Simulation summary

DFT-r2SCAN gives TlCuTcF6 (P312) a field gradient Vzz (Tc) of 1.26 ×10²¹ V/m², a field gradient's asymmetry (Tc) of 0.00, a quadrupole coupling size (Tc) of 3.93 MHz, a highest NQR line (Tc) of 0.655 MHz, a field gradient Vzz (F) of 9.32 ×10²¹ V/m² and a field gradient's asymmetry (F) of 0.54.
DFT-r2SCAN gives YMg2Ru (Cmcm) a formation energy of -0.15 eV/atom.
DFT-r2SCAN predicts that RuIr3Ga4 (I4/mmm) has a wavelength (dip in reflectance) of 400 nm and a reflectance (dip in reflectance) of 40 %.
DFT-HSE06 predicts that SrMg2CoH8 (P-3m1) has a calculated band gap of 0.00 eV.
DFT-r2SCAN predicts that YPtSn (P-62m) has an electrons per atom (filled shells, Sn 5p) of 2.9 and a band centre from the Fermi level (filled shells, Sn 5p) of -3.27 eV.
DFT-HSE06 predicts that Pd2PtCu2Au2 (C2/m) has a calculated band gap of 0.00 eV.
DFT-r2SCAN gives Cu4AgAu7 (P-1) a calculated band gap of 0.00 eV.
DFT-HSE06 predicts that Na2CdZn2O4 (C2/m) has a calculated least direct gap of 2.46 eV and a calculated band gap with spin-orbit coupling of 2.39 eV.